Simulation summary

Within r²SCAN, Mn grain-boundary diffusion in the Σ = 11 (113)[11̄0] symmetric tilt GB of FCC Ir (remark: this method missed its lab check) is found to have an energy of the substitutional Mn above the most stable state of Mn there of 0.00 eV and an energy of the pair of substitutional Mn and a vacancy on Ir sites above the most stable state of Mn there of 1.26 eV.